Simulation summary

Compound & Space group & System & Functional & Remark & Result \\
\hline
a-InGaZnO$_4$ (low density, 5.53 g/cc) & - & Ga atom (bonded to 4 O; 3.96 Å from the defect) at an O vacancy holding two H (charge 0; as two H on metals; the missing O was bonded to 3 In and 1 Ga; nearest metals Ga at 1.9 Å, In at 2.3 Å, In at 2.4 Å, In at 2.8 Å and In at 3.6 Å) & LAK on r2SCAN geometries & such values missed their lab check; a learned potential made the glass; includes a lasting rearrangement of the glass & ⁷¹Ga quadrupolar coupling constant C_Q 10.9 MHz \\
CC(O)CO(ads) → CCO(ads) + CO(ads) on Mo(111) & - & - & r2SCAN+rVV10//rev-vdW-DF2 & the same calculation in rev-vdW-DF2 missed its lab check & activation energy from the adsorbed reactant 0.63 eV \\
methylated amorphous SiO$_2$ with 2.8 Si-CH$_3$/nm² and 1.4 OH/nm² (model of SiOCH) & - & reaction O-H* + Ir(acac)3 → O-Ir(acac)2* + Hacac (Ir(acac)3 = tris(acetylacetonato)iridium) at a full inhibitor layer of (dimethylamino)trimethylsilane (bound by SiMe3(NMe2) + H* → SiC3H9* + C2H7N; 0.7 per nm²), 10 Pa gas pressure, 1.45 nm² cell & transition-state theory on ωB97M-V//r2SCAN+rVV10 & not checked against measurements; one patch of a glass that a learned potential made; the slab may have a lower form; with estimated vibrations & log10 k$_r$ (reverse reaction, k$_r$ in s⁻¹) at 250 °C 4.4; Arrhenius-form activation energy for release of the gaseous product from the surface at 250 °C 1.73 eV; 250 °C desorption rate constant of the gaseous product, as log10(k/s⁻¹) 1.2 \\
hexagonal Ru (elemental ruthenium) & No. 194 & Ir_Ru at the unstable stacking fault along the 1/3[$\bar{1}$2$\bar{1}$0] slip path on (10$\bar{1}$0) & r2SCAN meta-GGA & - & Bader charge on Ir at the site closest to the fault plane -0.44 e; nearest-neighbour distance of Ir at the site closest to the fault plane 2.586 angstrom; net atomic charge of Ir from Bader analysis, far from the fault -0.43 e; shortest bond length of Ir in the bulk-like region away from the fault 2.651 angstrom; relaxation volume at a bulk-like site far from the fault plane 0.6 Å³ \\
free-standing (001) slab of polar orthorhombic (Pca21) HfO$_2$ with 6 cation layers & - & polar axis [001], substitutions of 2 F for one O, 1 per side per 26 Å², surfaces named by the polarization before relaxation & r2SCAN+rVV10 & not checked against measurements; the film left that phase as it relaxed, and what it became depends on the search & mean metal–ligand bond distance ⟨d⟩ in metal layer 1 numbered from the positive polar face 2.072 angstrom; mean metal–ligand bond distance ⟨d⟩ in metal layer 2 numbered from the positive polar face 2.126 angstrom; mean metal–ligand bond distance ⟨d⟩ in metal layer 3 numbered from the positive polar face 2.124 angstrom; mean metal–ligand bond distance ⟨d⟩ in metal layer 4 numbered from the positive polar face 2.123 angstrom; mean metal–ligand bond distance ⟨d⟩ in metal layer 5 numbered from the positive polar face 2.122 angstrom; mean metal–ligand bond distance ⟨d⟩ in metal layer 6 numbered from the positive polar face 2.081 angstrom \\
cubic Si (elemental silicon) & No. 227 & brittle cleavage parallel to the (311) crystallographic plane, split where the atomic layer spacing is 0.41 Å & r2SCAN meta-GGA & - & traction at a rigid opening displacement of 1.4 Å 20.2 GPa; traction at a rigid opening displacement of 1.9 Å 7.35 GPa; traction at a rigid opening displacement of 2.6 Å 4.39 GPa; traction at a rigid opening displacement of 3.6 Å 0.63 GPa \\
zinc-blende carborundum & - & phosphorus at the silicon position next to oxygen at the carbon position (P$_\text{Si}$–O$_\text{C}$), most favourable atomic arrangement for each defect charge & DD-r2SCAN & not checked against measurements & min eig(P$_{ij}$), elastic dipole tensor, q = +1, E$_F$ − E$_{VBM}$ = 0 (positive for expansion) -9.0 eV; intermediate principal component of the defect elastic dipole in charge state +1, Fermi energy at the valence-band maximum, positive for a defect that expands the host -9.0 eV; elastic dipole tensor, max. principal value (q = +1, E$_F$ at VBM, > 0 for expansion) 19.8 eV \\
orthorhombic palladium lead arsenide Pd$_3$Pb$_2$As & No. 36 & r²SCAN geometry, cell setting with c < b < a & LAK & - & ballistic conductance per unit area across the (001) plane 0.320 ×10¹⁵ S/m²; ballistic conductance per unit area across the (100) plane 0.290 ×10¹⁵ S/m²; ballistic conductance per unit area across the (010) plane 0.300 ×10¹⁵ S/m²; ballistic conductance per unit area across the (110) plane 0.313 ×10¹⁵ S/m²; ballistic conductance per unit area across the (101) plane 0.316 ×10¹⁵ S/m²; ballistic conductance per unit area across the (011) plane 0.321 ×10¹⁵ S/m² \\